DFT results

Crystal	Case	Method	Remark	Minimum H(molecule)–O(surface) distance [angstrom]	q_Bader of the adsorbed molecule [e]
amorphous SiO2 with 4.1 Si-CH3 per nm²	aniline adsorbed, 1.45 nm² cell	r2SCAN+rVV10	one patch of a glass that a learned potential made; the slab may have a lower form	2.39	0.03